PBE+U run on CdZnO2 (space group P3m1) finished: softest optical mode frequency at q = 0 (negative if unstable) = 67.21 cm-1
MACE-MPA-0 (machine-learned potential) run on Pd2CoFe9 (space group P4/mmm) finished: softest optical mode frequency at q = 0 (negative if unstable) = 114.1 cm-1
SevenNet-l3i5 (machine-learned potential) run on ZrTiCa2O6 (space group P4/mcc) finished: softest optical mode frequency at q = 0 (negative if unstable) = -230.4 cm-1
PBEsol run on InAuCu2 (space group F-43m) finished: softest optical mode frequency at q = 0 (negative if unstable) = 103.1 cm-1
PBEsol run on Al2GaB3N6 (space group P3m1), +4.5% shear strain between [11-20] and [1-100] finished: softest optical mode frequency at q = 0 (negative if unstable) = 101.7 cm-1, relative permittivity ε_r (electronic contribution, averaged over directions) = 5.114, isotropically averaged refractive index n(λ → ∞) = 2.261
PBEsol run on Pd2CoFe (space group Fm-3m) finished: softest optical mode frequency at q = 0 (negative if unstable) = 140.0 cm-1
PBEsol run on GaSc2N3 (space group P-3m1), -1.6% uniaxial strain along [11-20] finished: softest optical mode frequency at q = 0 (negative if unstable) = 101.0 cm-1
RPBE run on anatase TiO2 (space group I41/amd), -2% biaxial strain in the (110) plane finished: softest optical mode frequency at q = 0 (negative if unstable) = 75.70 cm-1